Simulation summary

When the Li_Al–Ge_Al center in aluminum nitride (lowest-energy structure taken separately for each charge) is calculated with HSE (remark: not checked against measurements), the formation enthalpy change ΔHf of the defect (q = -1, EF = E_VBM) at -1.5% hydrostatic volumetric strain is 62 meV, the formation enthalpy change ΔHf of the defect (q = -1, EF = E_VBM) at +1.5% hydrostatic volumetric strain is -69 meV, the change in defect formation energy at -2% biaxial strain in the (001) plane for charge state -1, with the Fermi level at the VBM is 309 meV, the change in defect formation energy at +2% biaxial strain in the (001) plane for charge state -1, with the Fermi level at the VBM is -376 meV, the strain-induced shift in formation energy for the lowest-energy defect orientation, uniaxial stress along [100], -1% strain, q = -1, EF = E_VBM is 62 meV and the strain-induced shift in formation energy for the lowest-energy defect orientation, uniaxial stress along [100], +1% strain, q = -1, EF = E_VBM is -68 meV.
We ran HSE on the V_B–C_As center in cubic boron arsenide (F-43m) (lowest-energy structure taken separately for each charge) (remark: the spin is unsure; not checked against measurements) and found that its formation enthalpy change ΔHf of the defect (q = -1, EF = E_VBM) at -1.5% hydrostatic volumetric strain is -175 meV, its formation enthalpy change ΔHf of the defect (q = -1, EF = E_VBM) at +1.5% hydrostatic volumetric strain is 158 meV, its ΔEf at -2% biaxial strain in the (001) plane, lowest-energy defect orientation, q = -1, EF = E_VBM is -522 meV, its ΔEf at +2% biaxial strain in the (001) plane, lowest-energy defect orientation, q = -1, EF = E_VBM is 75 meV, its strain-induced shift in formation energy for the lowest-energy defect orientation, uniaxial stress along [110], -1% strain, q = -1, EF = E_VBM is -218 meV and its strain-induced shift in formation energy for the lowest-energy defect orientation, uniaxial stress along [110], +1% strain, q = -1, EF = E_VBM is -28 meV.
We ran HSE on the Ta_Zr–Sc_Zr center in monoclinic zirconium dioxide (lowest-energy structure taken separately for each charge) (remark: not checked against measurements) and found that its formation energy relative to the unstrained crystal at -1.5% hydrostatic volume strain, defect charge 0 is -81 meV, its formation energy relative to the unstrained crystal at +1.5% hydrostatic volume strain, defect charge 0 is 81 meV, its change in defect formation energy at -2% biaxial strain in the (001) plane for charge state 0 is -190 meV, its change in defect formation energy at +2% biaxial strain in the (001) plane for charge state 0 is 154 meV, its change in defect formation energy at -1% strain under uniaxial stress along [100], charge state 0 is -23 meV and its change in defect formation energy at +1% strain under uniaxial stress along [100], charge state 0 is 25 meV.
When the O_P–Cd_Ga center in gallium(III) phosphide (lowest-energy structure taken separately for each charge) is calculated with HSE (remark: not checked against measurements), the formation energy relative to the unstrained crystal at -1.5% hydrostatic volume strain, defect charge 0 is -71 meV, the formation energy relative to the unstrained crystal at +1.5% hydrostatic volume strain, defect charge 0 is 60 meV, the formation energy relative to the unstrained crystal at -2% biaxial strain in the (001) plane, most stable orientation, defect charge 0 is -130 meV, the formation energy relative to the unstrained crystal at +2% biaxial strain in the (001) plane, most stable orientation, defect charge 0 is 70 meV, the strain-induced shift in formation energy for the lowest-energy defect orientation, uniaxial stress along [110], -1% strain, q = 0 is -38 meV and the strain-induced shift in formation energy for the lowest-energy defect orientation, uniaxial stress along [110], +1% strain, q = 0 is 10 meV.